| Formula | Symmetry | System | Method | Largest shift of a host atom [Å] |
|---|---|---|---|---|
| LiSnCl3 | R3c | neutral lithium self-interstitial, 30-site supercell | DFT (PBE) | 1.744 |